According to PBEsol on HSE06 geometries, the (Beᵢ–B_Ga) defect complex in GaN (charge +1, spin 1/2, about Cs symmetry, nucleus: N with 1 B at 1.64 Å, 1 Be at 1.80 Å and 3 Ga at 2.04 to 2.11 Å, 1.64 Å from the atom with the most spin, mean of 2 alike) (remark: this charge is never the stable one) has an isotropic ¹⁴N hyperfine coupling a of 16.8 MHz, an axial ¹⁴N hyperfine coupling b (A∥ = a + 2b) of 2.41 MHz, a quadrupole coupling eQVzz/h of ¹⁴N of 1.30 MHz and a net spin on the atom (in its Voronoi cell) of 0.052 electrons.

According to PBEsol on HSE06 geometries, the (O_N–Mg_B) defect complex in h-BN (at the measured lattice, charge +1, spin 1/2, about Cs symmetry, nucleus: N with 3 B at 1.44 to 1.45 Å, 2.43 Å from the atom with the most spin, mean of 2 alike, the higher in isotropic coupling's size of 2 such) has an isotropic ¹⁴N hyperfine coupling a of 4.55 MHz, an axial ¹⁴N hyperfine coupling b (A∥ = a + 2b) of 1.81 MHz, a quadrupole coupling eQVzz/h of ¹⁴N of 0.16 MHz and a net spin on the atom (in its Voronoi cell) of 0.029 electrons.

According to r2SCAN on HSE06 geometries, the (Mg_Al–C_N) defect complex in AlN (charge +1, spin 1/2, about C1 symmetry, nucleus: N with 1 C at 1.59 Å and 3 Al at 1.83 to 1.99 Å, 1.59 Å from the atom with the most spin) (remark: this charge is never the stable one; in a test radical the isotropic part was over 25% off the all-electron value) has an isotropic ¹⁴N hyperfine coupling a of 6.99 MHz and an axial ¹⁴N hyperfine coupling b (A∥ = a + 2b) of 4.91 MHz.